formula & symmetry & theory & volume [Å³/atom] \\
\hline
chalcopyrite lithium indium telluride & I$\bar{4}$2d, no. 122 & DFT (PBE) & 34.1 \\